Simulation summary

1. InGaZnO4 quenched into the amorphous state at 3 K ps⁻¹, Zn atom (bonded to 3 O; to 4 O without the defect; 1.64 Å from the defect) at an O vacancy (charge 0; the missing O was bonded to 2 In and 1 Zn; nearest metals Zn at 1.6 Å, In at 1.9 Å, In at 1.9 Å, Ga at 3.3 Å and Zn at 3.6 Å): r²SCAN (remark: not checked against measurements; a learned potential made the glass; with the core hole its sign may differ) initial-state ΔBE(Zn 1s) vs. the Zn mean in the defect-free film 1.00 eV, initial-state Zn 1s core-level binding energy shift relative to the same atom in the defect-free structure 0.93 eV